{"compound": "(111)-cut slab of r-phase (R3) HfO2 with 5 cationic layers and vacuum on both sides", "system": "indexed on a 5.1 × 5.1 × 5.1 Å cell, with 4 H2O taken up on each face per 44 Å² cell, faces named by its polarization as cut", "method": "LDA on r²SCAN+rVV10 geometries", "remark": "not checked against measurements; the film left that phase as it relaxed, and what it became depends on the search; some molecules are loosely bound and turn easily; sensitive to the arrangement of H", "difference in vacuum energy level, positively poled face minus negatively poled face [eV]": 1.44}
{"compound": "the gas-phase reaction Zr(tBu)(NMe2)3 → ZrH(NMe2)3 + Me2C=CH2", "method": "transition-state theory on r²SCAN-D4//PBE0-D3(BJ)", "remark": "not checked against measurements", "log10(k∞/s⁻¹) at 200 °C": -0.3, "log10(k∞/s⁻¹) at 300 °C": 2.1, "log10(k∞/s⁻¹) at 400 °C": 3.8}
{"compound": "hexagonal In2Bi", "space_group": "P63/mmc, No. 194", "system": "r²SCAN geometry", "method": "r²SCAN with spin–orbit coupling + Boltzmann transport with a constant mean free path", "remark": "not checked against measurements; without dispersion, so weakly bound layers or chains may lie too far apart", "relative resistivity change in a transverse magnetic field (orbital effect, averaged over three axes, B times mean free path of 100 T nm) [%]": 3.9, "relative resistivity change in a transverse magnetic field (orbital effect, averaged over three axes, B times mean free path of 1000 T nm) [%]": 79, "orbital LMR at B × MFP = 100 T nm (mean of three axes) [%]": 1.2, "orbital LMR at B × MFP = 1000 T nm (mean of three axes) [%]": 19}
{"compound": "NiAl(110) + 17.3 Cl/nm² (adsorbed on the bare surface)", "system": "reaction HCl(g) → Cl(surface) + 1/2 H2(g), lateral cell area of 0.92 nm²", "method": "rev-vdW-DF2//r²SCAN+rVV10", "remark": "r2SCAN+rVV10 missed its lab check; a rebuilt layer, which a real surface needn't reach", "cumulative average reaction energy up to this coverage, starting from zero [eV]": -0.93}
{"compound": "loss of a C atom from CNH2* to the Co(0001) surface, leaving NH2* + C*", "method": "RPBE//rev-vdW-DF2", "activation energy from the adsorbed reactant [eV]": 1.82}
{"compound": "Si dangling bond (backed by three O) with added H near the interface of SiO2 on Si(001) (model 4)", "system": "d_int = 3.3 Å (in a-SiO2, from interface #1)", "method": "HISS", "remark": "one site in one model; its depth differs with its charge; a lower structure may be missing; the same calculation in HSE06 missed its lab check", "energy required to remove H as a free atom with EF at the top of the Si valence band [eV]": 3.35, "hydrogen binding energy referenced to the free atom for a Fermi level in the middle of the silicon band gap (positive when bound) [eV]": 4.05}
{"compound": "isolated O adatom on an unsupported MoSi2N4 monolayer", "method": "r²SCAN+rVV10", "favoured charge state q for EF in the middle of the gap [e]": -1}
{"compound": "the gas-phase dissociative ionization e⁻ + HfCp(OMe)2 → Hf(OMe)2 + Cp⁺ + 2 e⁻", "method": "PBE0-D3(BJ)//ωB97X-D3(BJ)", "remark": "not checked against measurements", "thermodynamic threshold energy at 0 K [eV]": 12.50}
{"compound": "single Ru atom on freestanding pristine monolayer 1T-SnS2", "system": "saddle-point geometry for through-sheet diffusion", "method": "r²SCAN+rVV10", "energy penalty for distorting the sheet [eV]": 4.65}
{"compound": "bare CoSi2(111), ending in a Si-Co-Si trilayer", "system": "Cl atom (in Cl3Ti; bonded to Ti) of reacted TiCl4 (split into Cl3Ti (on Co and Si) and Cl (on Co and Si)), coverage 0.91 per nm²", "method": "PBEsol ΔSCF on r²SCAN+rVV10 geometries", "remark": "its lab check passed, but had no case like this; other products may be lower", "chlorine 2p3/2 electron binding energy below the Fermi level after calibration against a single experimental peak [eV]": 197.86}
{"compound": "bare Cu(111) slab", "system": "one impact of a neutral 25 eV Ar atom, incident along the normal, on a line that passes 0.71 Å from Cu at the top and 1.90 Å from Cu at the top, slab at 0 K, at the moment of the greatest force on the projectile", "method": "PBEsol on r²SCAN geometries", "remark": "not checked against measurements; one trajectory, not a mean", "potential energy with respect to the substrate at rest and the projectile at infinite separation [eV]": 13.22}
{"compound": "wurtzite AlN doped with 16.7% La on the cation sites", "system": "(0001) thin film, in-plane biaxial strain 0%, one Al40La8N48 quasirandom supercell, homogeneous ferroelectric switching along the path through the planar h-BN-like configuration", "method": "HSE06 on r²SCAN+rVV10 geometries", "remark": "not checked against measurements", "polarisation switching barrier [meV per formula unit]": 431.5}
{"compound": "isolated neutral K–Sb diatomic system", "system": "lowest electronic state identified", "method": "scalar-relativistic r²SCAN", "HOMO level at 2 Å separation [eV]": -3.80, "HOMO level at 2.2 Å separation [eV]": -3.71, "HOMO level at 2.4 Å separation [eV]": -3.29, "HOMO level at 2.6 Å separation [eV]": -3.11, "HOMO level at 2.8 Å separation [eV]": -3.15}
{"compound": "clean (0001) surface of Ru", "system": "reaction Pt(MeCp)Me3 → C9H15Pt* + H* (dissociative adsorption), 1.01 nm² slab cell", "method": "RPBE//r²SCAN+rVV10", "remark": "r2SCAN+rVV10 missed its lab check on barriers", "activation energy with respect to the adsorbed reactant [eV]": 0.26, "relative energy of the transition state (zero = separated reactants) [eV]": 0.88, "reverse barrier [eV]": 0.69, "overall activation energy, largest rise from any state to a later one [eV]": 0.88}
{"compound": "H-terminated Si(100)-(2×1), one H per surface dimer atom", "system": "reaction Si-H* + Ru(tmm)(CO)3 → Si-Ru(CO)3(tmm·H)* (Ru(tmm)(CO)3 = tricarbonyl(trimethylenemethane)ruthenium) at a full inhibitor layer of butylphosphonic acid (bound by BuPO3H2 + H* → PC4H10O3* + H2; 5.1 per nm²), less one molecule per cell,, 1.18 nm² surface unit cell, gas-phase pressure of 10 Pa", "method": "transition-state theory on r²SCAN+rVV10", "remark": "not checked against measurements; a surface atom is drawn up, over an unknown barrier; from a constrained structure, not a true saddle; other bonds change too; with estimated vibrations", "log10 of the forward prefactor in s⁻¹ at 250 °C, with the adsorbed state as the initial state": 14.4, "decadic logarithm of the rate coefficient in s⁻¹ for reaction out of the adsorbed state at 250 °C": -44.5}
{"compound": "substitutional N on the O site in a W(110)/monoclinic HfO2(010)/W(110) stack with 5.6 excess O atoms per nm²", "system": "in m-HfO2, 9.0 Å from the outermost atomic plane of the electrode at interface 1, coordinated by 3 Hf, 9.4×10¹³ cm⁻²", "method": "HSE06", "remark": "one site in one model; the defect moves or rebonds away from this site; includes a wider rearrangement of the stack; not checked against measurements", "E_f at the electrode's EF (N2 and O2 molecule references) [eV]": 3.75}
{"compound": "model SiOCH: methylated a-SiO2, 2.8 Si-CH3 nm⁻², 1.4 OH nm⁻²", "system": "reaction O-H* + Ru(acac)3 → O-Ru(acac)2* + Hacac (Ru(acac)3 = tris(acetylacetonato)ruthenium) at a full inhibitor layer of bis(dimethylamino)dimethylsilane (bound by SiMe2(NMe2)2 + H* → SiC4H12N* + C2H7N; 0.7 per nm²), lateral cell area: 1.45 nm²", "method": "r²SCAN+rVV10", "remark": "not checked against measurements; crowded by its periodic images; one patch of a glass that a learned potential made; the slab may have a lower form", "energy barrier with respect to the adsorbed state [eV]": 2.51}
{"compound": "cubic Pt", "space_group": "Fm-3m, No. 225", "system": "isolated [111] nanowire with a diameter of 1.25 nm, made, 55-atom repeat unit", "method": "RPBE on rescaled PBEsol geometries", "density of states at the Fermi level [states/(eV atom)]": 2.07}
{"compound": "B3-type AlN with cation-site occupancies of 16.7% Mg and 8.33% Ta", "system": "0 GPa, Al36Mg8Ta4N48 quasirandom supercell, single configuration", "method": "LDA", "remark": "not checked against measurements", "cell length a [Å]": 4.433}
{"compound": "amorphous In-Ga-O with In:Ga = 3:1", "system": "In atom (bonded to 6 O; 3.54 Å from the defect) at interstitial H (charge -1; as a hydroxyl; nearest metals In at 2.6 Å, In at 2.6 Å, In at 2.7 Å, Ga at 2.8 Å and Ga at 2.9 Å)", "method": "HSE06 on r²SCAN geometries", "remark": "such values missed their lab check, which had only other elements; a learned potential made the glass; it may ionize in a larger cell; metals trap two of the electrons, and in HSE06 such forms are almost never as stable as charge +1", "¹¹⁵In NQCC (C_Q) [MHz]": -117}
{"compound": "O vacancy in a stack of amorphous HfO2 and amorphous SiO2 between TiN(001) electrodes with 1.7 more O per nm²", "system": "2.0 Å from the outermost electrode plane at interface 2 (with a-SiO2), site bonded to 1 Si and 1 Ti, 8.6×10¹³ cm⁻²", "method": "LAK", "remark": "one site in one model; not checked against measurements", "formation energy with the electron reservoir at the electrode Fermi level and O2 molecules as the atomic reservoir [eV]": 5.65, "energy change on transferring O from this site to an interstitial site within the gate metal (negative if favorable) [eV]": 7.38, "O scavenging energy, site to pre-existing electrode N vacancy (negative if favorable) [eV]": 1.17, "segregation energy of this site's O to the nearer interface (negative = segregation favored) [eV]": 2.89}
{"compound": "thermal ALD of CuAl2 on Al-terminated θ-CuAl2(001) from [Cu(Me-amd)]2, then Al(CH3)3, then H2", "system": "doses: 10 Pa for 2 s then 100 Pa for 10 s then 100 Pa for 10 s, with 5 s purges, Me-amd: N,N'-dimethylacetamidinate", "method": "a mean-field microkinetic model on optB88-vdW//rev-vdW-DF2 (worse than guessing on published processes)", "remark": "this model missed its lab check; growth from the precursor alone may be false; the precursor already loosens a ligand as it lands; the model has no sink for the precursor's carbon, so any that stays limits growth; saturation is unsure, as dense layers rebuild the surface; no growth of CuAl2, with solid AlN favoured; that may be false, as this functional puts deposition too far uphill; not yet steady", "net growth per cycle (GPC) of Al at 100 °C [atoms/nm²]": 0.00, "net growth per cycle (GPC) of Cu at 100 °C [atoms/nm²]": 0.00}
{"compound": "monoclinic InGaZnO4", "space_group": "P2/m, No. 10", "system": "H interstitial complexed with a missing Zn atom, ordered cations, spin moment of 1 μB in the +2 charge state and 0 μB in the +1 charge state", "method": "HSE06", "generalized coordinate change ΔQ, charge states +2/+1 [amu^½ Å]": 2.88, "largest atomic displacement between the +2 and +1 charge states [Å]": 0.19}
{"compound": "gaseous SnCl4(PMe3)", "system": "name: tetrachloro(trimethylphosphine)tin", "method": "ωB97M-V without VV10//ωB97X-D3(BJ)", "μ [D]": 8.31}
{"compound": "isolated neutral N–Bi diatomic system", "system": "lowest potential curve found, separated-atom asymptote set to zero", "method": "scalar-relativistic PBE0", "remark": "not checked against measurements; lacks spin-orbit coupling, which matters here", "energy relative to the separated atoms at R = 0.8 Å [eV]": 193.0, "energy relative to the separated atoms at R = 0.9 Å [eV]": 121.2, "energy relative to the separated atoms at R = 1 Å [eV]": 77.09, "energy relative to the separated atoms at R = 1.1 Å [eV]": 48.02, "energy relative to the separated atoms at R = 1.2 Å [eV]": 28.58, "energy relative to the separated atoms at R = 1.3 Å [eV]": 15.91}
{"compound": "wurtzite AlN", "system": "Ti replacing Al complexed with C replacing N, most stable configuration of each charge state", "method": "r2SCAN", "remark": "not checked against measurements", "lowest principal value of the defect elastic dipole, q = +1, Fermi energy at the valence-band maximum (expansion positive) [eV]": 7.6, "intermediate principal value of the elastic dipole tensor (positive = expansive) for charge state +1, Fermi level at the VBM [eV]": 8.1, "maximum eigenvalue of the elastic dipole tensor Pij for q = +1 and EF = E_VBM (positive = expansive) [eV]": 8.1}
{"compound": "the gas-phase dissociative ionization e⁻ + SiEtF → SiEt + F⁺ + 2 e⁻", "method": "PBE0-D3(BJ)//ωB97X-D3(BJ)", "remark": "not checked against measurements", "thermodynamic threshold energy at 0 K [eV]": 23.52}
{"compound": "aqueous reaction H3PO4 + Y(OH)2(OSi(OH)3)(H2O) → Y(OH)2(OP(O)(OH)2)(H2O) + Si(OH)4", "system": "1 M in pure H2O, no dissociation, no explicit solvent waters", "method": "ωB97M-V/C-PCM//B3LYP-D4", "remark": "checked against only a few measurements", "Gibbs free energy of reaction at 25 °C [kJ/mol]": -20.6}
{"compound": "orthorhombic Pca2₁ Hf0.5Zr0.5O2", "system": "(111)-oriented film at +2% biaxial strain, single Hf16Zr16O64 special quasirandom structure, lowest unconstrained polarization-switching path found for 32 formula units", "method": "r²SCAN+rVV10", "remark": "the saddle is unconfirmed", "V/N_cation at the transition state [Å³]": 33.92, "theoretical band gap (at the transition state) [eV]": 4.68}
{"compound": "a-InGaZnO (In:Ga:Zn = 2:2:1)", "system": "O atom (of a hydroxyl; neighbours Ga at 2.02 Å (which has 5 O), Zn at 2.07 Å (4 O), In at 2.48 Å (6 O); H at 0.979 Å; 0.98 Å from the defect) at interstitial H (charge +1; as a hydroxyl; nearest metals Ga at 2.5 Å, Zn at 2.6 Å, In at 2.8 Å, In at 2.8 Å and In at 3.0 Å)", "method": "r²SCAN with a full core hole", "remark": "such values missed their lab check; a learned potential made the glass", "shift in the O K-edge absorption threshold with respect to the same atom without the defect [eV]": 2.07, "E_centroid(with defect) − E_centroid(without defect) for the same atom's O K-edge absorption [eV]": 0.68}
{"compound": "Ru substitutional at the S site of freestanding single-layer 2H-WS2", "method": "rev-vdW-DF2", "favoured charge state q for EF in the middle of the gap [e]": 0.00}
{"compound": "atomic Cl adsorbed on Ru/Si-terminated CsCl-type RuSi(110)", "method": "detailed balance with unit sticking on optB88-vdW//rev-vdW-DF2", "remark": "the same calculation in rev-vdW-DF2 missed its lab check on binding energies", "log10 of the desorption rate constant in s⁻¹ at 200 °C": -17.5, "log10 of the desorption rate constant in s⁻¹ at 300 °C": -12.0, "log10 of the desorption rate constant in s⁻¹ at 400 °C": -8.2}